Simulation summary

We ran DD-PBE0 on HSE06 geometries on the Mn_Ga–F_i pair in GaN (charge +1, spin 1, about Cs symmetry, nucleus: Mn with 1 F at 1.85 Å and 4 N at 1.87 to 1.91 Å, part of the defect and with the most spin) (remark: not checked against measurements; may be spin-contaminated) and found that its quadrupole coupling eQVzz/h of ⁵⁵Mn is -60.9 MHz.